Calculated properties

We ran PBE0-D3(BJ)/SMD//B3LYP-D4 on the aqueous cleavage of the Ti-N bond of TiF3-NHTi(OH)3 (a cluster model of the oxidised surface of a nitride of Ti) by F⁻ (3 further explicit waters, etchant at 1 mol/L, a path on which the metal first binds the new group) (remark: this method missed its lab check; includes the metal's uptake of water; the metal may hold too few waters; forms with a further bridge, which can be much lower, were left out) and found that its Gibbs energy of the reactant complex relative to the separated reactants (25 °C) is -59.8 kJ/mol, its Gibbs energy of the first transition state relative to the separated reactants (Ti-F forms, 25 °C) is -37.2 kJ/mol, its Gibbs energy of the intermediate relative to the separated reactants (with the bond whole and a new group other than water on the metal, 25 °C) is -85.1 kJ/mol and its Gibbs energy of the product complex relative to the separated reactants (25 °C) is -141.8 kJ/mol.
We ran r²SCAN-D4/SMD//B3LYP-D4 on the H2F3⁻-induced splitting of the Si–N bond of the water-solvated silicon nitride cluster Si(NH2)2(OH)-N(SiH3)2 (3 additional explicit water molecules, 1 M etchant, associative mechanism) (remark: this method missed its lab check) and found that its Gibbs energy of the reactant complex relative to the separated reactants (25 °C) is -11.6 kJ/mol, its Gibbs energy of the first transition state relative to the separated reactants (Si-F forms and H transfer, 25 °C) is 22.8 kJ/mol, its Gibbs energy of the first intermediate relative to the separated reactants (adduct, 25 °C) is -33.6 kJ/mol, its Gibbs energy of the second transition state relative to the separated reactants (2 H transfers, 25 °C) is -22.0 kJ/mol, its Gibbs energy of the second intermediate relative to the separated reactants (adduct, 25 °C) is -45.5 kJ/mol and its Gibbs energy of the third intermediate relative to the separated reactants (adduct, 25 °C) is -91.7 kJ/mol.
When the HF-induced Si-Si cleavage of the SiGe model cluster Si(OH)3-Si(SiH3)2GeH3 in water (3 additional explicit water molecules, 1 M etchant, associative mechanism) is calculated with r²SCAN-D4/SMD//B3LYP-D4 (remark: this method missed its lab check), the Gibbs energy of the reactant complex relative to the separated reactants (25 °C) is 10.3 kJ/mol, the Gibbs energy of the first transition state relative to the separated reactants (Si-F forms, 25 °C) is 44.9 kJ/mol, the Gibbs energy of the first intermediate relative to the separated reactants (adduct, 25 °C) is 28.6 kJ/mol, the Gibbs energy of the second transition state relative to the separated reactants (Si-Si breaks, 25 °C) is 45.5 kJ/mol, the Gibbs energy of the second intermediate relative to the separated reactants (with the bond broken and a new group on the center, 25 °C) is 22.7 kJ/mol and the Gibbs energy of the product complex relative to the separated reactants (25 °C) is -94.2 kJ/mol.
When the aqueous cleavage of the Si-F bond of Si(OH)3-F by acid hydrolysis with H3O⁺ (4 further explicit waters, etchant at 1 mol/L, associative path) is calculated with r²SCAN-D4/SMD//B3LYP-D4 (remark: this method missed its lab check; probably too high, as the hydronium must stay beside the bond), the Gibbs energy of the reactant complex relative to the separated reactants (25 °C) is 13.6 kJ/mol, the Gibbs energy of the first transition state relative to the separated reactants (Si-O forms, 25 °C) is 44.5 kJ/mol, the Gibbs energy of the intermediate relative to the separated reactants (adduct, 25 °C) is 38.4 kJ/mol, the Gibbs energy of the second transition state relative to the separated reactants (Si-F breaks and 3 H transfers, 25 °C) is 79.3 kJ/mol and the Gibbs energy of the product complex relative to the separated reactants (25 °C) is 40.1 kJ/mol.
When the aqueous SiF3-CH2SiH3 + H3PO4 reaction (Si-C cleavage, SiC or SiCO cluster model) (3 additional explicit water molecules, 1 M etchant, associative mechanism) is calculated with ωB97M-V/C-PCM//B3LYP-D4 (remark: this method missed its lab check), the Gibbs energy of the reactant complex relative to the separated reactants (25 °C) is 40.7 kJ/mol, the Gibbs energy of the first transition state relative to the separated reactants (2 Si-O bonds form, 25 °C) is 83.0 kJ/mol, the Gibbs energy of the intermediate relative to the separated reactants (adduct, 25 °C) is 52.6 kJ/mol, the Gibbs energy of the second transition state relative to the separated reactants (Si-C breaks and H transfer, 25 °C) is 150.7 kJ/mol and the Gibbs energy of the product complex relative to the separated reactants (25 °C) is -59.5 kJ/mol.
When H3O⁺-mediated Zr–O bond hydrolysis in Zr(OH)3–OZr(OH)3 (ZrO2 cluster model) in aqueous solution (1 extra explicit H2O, 1 M etchant, hydrolysis) is calculated with ωB97M-V/SMD//B3LYP-D4 (remark: this method missed its lab check; a structure keeps a stray imaginary mode; includes the metal's uptake of water; the metal may hold too few waters; with so few waters the separated reactants lie too high, so the etchant seems too reactive; forms with a further bridge, which can be much lower, were left out), the Gibbs energy of the reactant complex relative to the separated reactants (25 °C) is -79.0 kJ/mol.
When the aqueous oxidation of the Ge-H bond of Ge(GeH3)(OH)2-H (a cluster model of germanium) by H2O2 (3 further explicit waters, etchant at 1 mol/L, multistep oxidation) is calculated with ωB97M-V/SMD//B3LYP-D4 (remark: this method missed its lab check), the Gibbs energy of the reactant complex relative to the separated reactants (25 °C) is 17.9 kJ/mol, the Gibbs energy of the intermediate relative to the separated reactants (adduct, 25 °C) is 87.9 kJ/mol, the Gibbs energy of the second transition state relative to the separated reactants (H-O forms, Ge-H breaks and O-O breaks, 25 °C) is 146.0 kJ/mol and the Gibbs energy of the product complex relative to the separated reactants (25 °C) is -362.9 kJ/mol.
We ran LC-ωPBE-D3(BJ)/SMD//B3LYP-D4 on H3PO4 attack on a Si(OH)3-OSiH3 cluster representing SiO2 with Si–O bond rupture in aqueous medium (A-type (associative) path, +1 explicit H2O, 1 M etchant) (remark: this method missed its lab check) and found that its Gibbs energy of the reactant complex relative to the separated reactants (25 °C) is 14.7 kJ/mol, its Gibbs energy of the first transition state relative to the separated reactants (Si-O forms, 25 °C) is 46.7 kJ/mol, its Gibbs energy of the first intermediate relative to the separated reactants (adduct, 25 °C) is 42.1 kJ/mol, its Gibbs energy of the second transition state relative to the separated reactants (H transfer, 25 °C) is 72.9 kJ/mol, its Gibbs energy of the second intermediate relative to the separated reactants (adduct, 25 °C) is 55.4 kJ/mol and its Gibbs energy of the third transition state relative to the separated reactants (Si-O breaks, 25 °C) is 64.9 kJ/mol.
We ran DLPNO-CCSD(T)/CBS//B3LYP-D4 plus ωB97M-V/SMD solvation on the aqueous cleavage of the Si-O bond of Si(OH)2F-OH by HO2⁻ (keeping its O-O bond) (3 additional explicit water molecules, 1 M etchant, associative mechanism) (remark: this method missed its lab check) and found that its Gibbs energy of the reactant complex relative to the separated reactants (25 °C) is -17.7 kJ/mol, its Gibbs energy of the first transition state relative to the separated reactants (Si-O forms, 25 °C) is 12.6 kJ/mol, its Gibbs energy of the intermediate relative to the separated reactants (adduct, 25 °C) is -21.7 kJ/mol, its Gibbs energy of the second transition state relative to the separated reactants (Si-O breaks and H transfer, 25 °C) is 40.6 kJ/mol and its Gibbs energy of the product complex relative to the separated reactants (25 °C) is -4.6 kJ/mol.
We ran PBE0-D3(BJ)/SMD//B3LYP-D4 on the aqueous cleavage of the Si-O bond of Si(NHSiH3)(OSiH3)(OH)-OSiH3 (a cluster model of silicon oxynitride) by HF (3 further explicit waters, etchant at 1 mol/L, associative path) (remark: this method missed its lab check) and found that its Gibbs energy of the reactant complex relative to the separated reactants (25 °C) is 16.2 kJ/mol.
When the reaction of the SiO2 model cluster Si(OSiH3)(OH)F-OSiH3 with two molecules of HF in water that breaks the Si–O bond (associative route in 1 M pre-associated etchant with 3 extra explicit solvent waters) is calculated with r²SCAN-D4/SMD//B3LYP-D4 (remark: this method missed its lab check), the Gibbs energy of the reactant complex relative to the separated reactants (25 °C) is 21.4 kJ/mol, the Gibbs energy of the first transition state relative to the separated reactants (Si-F forms, 25 °C) is 43.8 kJ/mol, the Gibbs energy of the first intermediate relative to the separated reactants (adduct, 25 °C) is 21.8 kJ/mol, the Gibbs energy of the second transition state relative to the separated reactants (3 H transfers, 25 °C) is 30.7 kJ/mol, the Gibbs energy of the second intermediate relative to the separated reactants (adduct, 25 °C) is 32.4 kJ/mol and the Gibbs energy of the third transition state relative to the separated reactants (Si-O breaks, 25 °C) is 43.3 kJ/mol.
When the reaction in which HO2⁻ in water oxidizes the silicon–silicon bond of the Si model cluster SiF3-SiH2F (microsolvated by 3 additional H2O, c(etchant) = 1 mol/L, oxidation in multiple steps) is calculated with ωB97M-V/C-PCM//B3LYP-D4 (remark: this method missed its lab check), the Gibbs energy of the reactant complex relative to the separated reactants (25 °C) is 18.0 kJ/mol, the Gibbs energy of the first transition state relative to the separated reactants (Si-O forms and 2 H transfers, 25 °C) is 19.5 kJ/mol, the Gibbs energy of the first intermediate relative to the separated reactants (adduct, 25 °C) is -90.7 kJ/mol, the Gibbs energy of the second transition state relative to the separated reactants (Si-O forms, Si-O breaks and H transfer, 25 °C) is -43.9 kJ/mol, the Gibbs energy of the second intermediate relative to the separated reactants (with the bond whole, 25 °C) is -82.0 kJ/mol and the Gibbs energy of the third transition state relative to the separated reactants (Si-O forms, Si-Si breaks, O-O breaks and H transfer, 25 °C) is -50.4 kJ/mol.